Task: estimate the DFT-r2SCAN result for TiNbO4 (Cmmm) (+3.38% shear strain between [010] and [001]).
Answer: mean density of states in a window of roughly ±0.2 eV centred on EF 0.584 states/eV per atom